First-principles data

Task: estimate the HSE06 result for Cs2SrCaAs2 [P-4m2].
Answer: calculated band gap 1.88 eV

Q: What does WC give for Nb3B4 [Immm, No. 71]?
A: The calculated band gap is 0.00 eV.
When it is measured, the band gap is 0 eV (metallic, no gap).

Q: What does HSE12s give for ZnAuPd [I4mm, No. 107] (+2.25% biaxial strain in the (001) plane)?
A: The calculated band gap is 0.00 eV.

Task: estimate the HSE06 result for InGa2Bi3 [I-4m2] (on the lattice of InGa2Sb3).
Answer: calculated band gap 0.00 eV